DFT results

Formula & Symmetry & Case & Method & Substitution energy [eV] \\
\hline
3R beta-CuCNS & R3m, no. 160 & Pt incorporated on the Cu sublattice (Pt_Cu), 1 in 8 & DFT (PBEsol) & 1.7 \\